Calculated properties

[PBEsol on HSE06 geometries] tetragonal germania, nearest-neighbor Si(Ge)–As(Ge) pair, charge 0, spin 1/2, about C2v symmetry, nucleus: Ge with 6 O at 1.87 to 1.92 Å, 2.93 Å from the atom with the most spin (remark: this charge is never the stable one; the sign means little, as η is near 1): ⁷³Ge quadrupolar coupling constant = 16.2 MHz